| compound | space group | functional | mean distance from Cl to its 2 nearest neighbours [Å] |
|---|---|---|---|
| As2SSeCl2 | P21/m | PBE+D3(BJ) | 2.671 |